compound, symmetry, functional, result
Nb3Ge2, P4/mbm, r2SCAN meta-GGA, density ρ 8.41 g/cm³; ΔE vs. competing phases 42 meV atom⁻¹; cohesive energy 5.89 eV per atom; density of states at the Fermi level 0.61 per eV per atom
Al2Hf2O7, Fd-3m, r2SCAN meta-GGA, density ρ 7.96 g/cm³; ΔE vs. competing phases 193 meV atom⁻¹; cohesive energy 7.00 eV per atom